Simulation summary

Q: What does r2SCAN meta-GGA give for a P-on-Hf substitution (P_Hf) in monoclinic HfO2 (net magnetization 0 μB (q = +1), 1 μB (q = 0), metastable geometry for q = 0) (remark: one charge is never the lowest (negative U))?
A: The ΔQ (+1/0) is 3.31 amu^½ Å and the max. atomic displacement, +1/0 is 0.18 Å.